Simulation summary

Crystal & Space group & System & Functional & Remark & Result \\
\hline
Y4SiPTe2 & P2/m & Sn substituting for Si, 1 in 4 & r²SCAN+SOC & - & electronic DOS in a window of about ±0.4 eV centered on the Fermi energy 0.278 states/eV per atom \\
As$_2$Nb$_3$P & Imm2, no. 44 & As$_{\mathrm{P}}^{0}$, supercell size: 36 atoms & HSE06 & - & electronic DOS in a window of about ±0.4 eV centered on the Fermi energy 0.173 states/eV per atom \\
CoMg$_2$Zn$_3$ & R$\bar{3}$m, no. 166 & - & r²SCAN & - & electronic DOS in a window of about ±0.4 eV centered on the Fermi energy 0.439 states/eV per atom \\
CaFe$_4$Si$_4$Zr & P4/mmm, no. 123 & Ge$_{\mathrm{Si}}$ (5-fold site), substituted fraction x = 1/16 & r²SCAN & doubtful: it relaxed to a cell whose proportions differ from the given one's by over 8% & electronic DOS in a window of about ±0.4 eV centered on the Fermi energy 0.452 states/eV per atom; near-E$_F$ spin polarization -8.66 %; cell spin magnetic moment 39.52 Bohr magnetons; maximum spin magnetic moment on a single atom 2.602 Bohr magnetons \\
Ag$_2$GaGeTe$_4$ & I$\bar{4}$, no. 82 & Ge$_{\mathrm{Ag}}^{0}$ (site 1 of 2), supercell size: 32 atoms & LDA & - & electronic DOS in a window of about ±0.4 eV centered on the Fermi energy 0.333 states/eV per atom \\
Pd$_3$S$_2$Sn$_2$ & I2$_1$3, no. 199 & - & GAM & - & electronic DOS in a window of about ±0.4 eV centered on the Fermi energy 0.396 states/eV per atom \\
AgCoCu$_5$ & I4mm, no. 107 & V$_{\mathrm{Ag}}^{0}$, supercell size: 35 atoms & GGA-PBEsol & - & electronic DOS in a window of about ±0.4 eV centered on the Fermi energy 0.576 states/eV per atom; near-E$_F$ spin polarization -49.55 %; cell spin magnetic moment 8.345 Bohr magnetons; maximum spin magnetic moment on a single atom 1.630 Bohr magnetons \\
CoCu$_3$Pd$_2$Sn$_2$ & Pmmm, no. 47 & - & GGA-PBEsol & - & electronic DOS in a window of about ±0.4 eV centered on the Fermi energy 0.633 states/eV per atom; energy relative to the composition-weighted average of Co$_3$Cu$_3$Sn$_2$ and Pd$_3$Cu$_3$Sn$_2$ in their Pmmm forms 26.73 meV/atom \\
Mg$_7$RuY$_3$ & P6$_3$/mmc, no. 194 & Ni$_{\mathrm{Ru}}$, substituted fraction x = 1/4 & GGA-PBEsol & - & electronic DOS in a window of about ±0.4 eV centered on the Fermi energy 0.688 states/eV per atom \\
Cu2InMnSe4 & I-42m & - & r²SCAN+rVV10 & - & electronic DOS in a window of about ±0.4 eV centered on the Fermi energy 0.395 states/eV per atom; near-E$_F$ spin polarization 60.04 %; maximum spin magnetic moment on a single atom 4.233 Bohr magnetons \\
Mo$_3$N$_6$NbTi$_2$ & R3, no. 146 & As$_{\mathrm{N}}$ (site 1 of 2), substituted fraction x = 1/24 & v2-sregTM & - & electronic DOS in a window of about ±0.4 eV centered on the Fermi energy 0.360 states/eV per atom \\
CaO$_4$Rh$_3$ & Pm$\bar{3}$n, no. 223 & V$_{\mathrm{Rh}}^{0}$, supercell size: 32 atoms & TM & doubtful: the average over energy may be far from the value at the Fermi level itself, and can even change the other way & electronic DOS in a window of about ±0.4 eV centered on the Fermi energy 0.785 states/eV per atom \\
Al$_2$RhRu$_3$Ti$_2$ & Pmm2, no. 25 & - & HSE06 & - & electronic DOS in a window of about ±0.4 eV centered on the Fermi energy 0.248 states/eV per atom \\
LaPd$_7$ & Fm$\bar{3}$m, no. 225 & - & MN15-L & - & electronic DOS in a window of about ±0.4 eV centered on the Fermi energy 0.933 states/eV per atom \\
fcc Pd & - & Ta$_{\mathrm{Pd}}$, 3.7% Ta substitution & SCAN+rVV10 & - & electronic DOS in a window of about ±0.4 eV centered on the Fermi energy 1.359 states/eV per atom \\
IrLaP$_2$Ru & P4/nmm, no. 129 & - & r²SCAN+SOC & - & electronic DOS in a window of about ±0.4 eV centered on the Fermi energy 0.349 states/eV per atom \\